DFT results

SevenNet-l3i5 (machine-learned potential) predicts that BiGaZnNi (P3m1, #156) has a bulk modulus of 58 GPa. PET-OMat-S (machine-learned potential) gives Hf3CN2 (Immm, #71) a bulk modulus of 248 GPa. GGA-PBE predicts that CuCo3 (P-6m2, #187) has a bulk modulus of 183 GPa. PET-OMAD-S (machine-learned potential) predicts that IrRu3 (Pm-3m, #221) has a bulk modulus of 330 GPa. GGA-PBE gives Zn2MgCdSe2Te2 (Cmm2, #35) a bulk modulus of 44 GPa. GFN1-xTB (tight binding) gives AlGaInAs3 (P3m1, #156) a bulk modulus of 60 GPa. PET-MAD-S 1.6 (machine-learned potential) gives Zn4Se2STe (Pmm2) a bulk modulus of 59 GPa. PET-OMat-S (machine-learned potential) predicts that W2VCN2 (Amm2, #38) has a bulk modulus of 349 GPa.